Calculated properties

2×1 reconstruction of the clean Si(001) surface, reaction C (adatom) + Si (top layer) → C (top layer) + Si (adatom) (incorporation of an adatom), 2.36 nm² cell by r²SCAN+rVV10 -> avg. C-substrate bond distance (adatom) 1.82 Å, average C–host bond length for C in the top layer 1.84 Å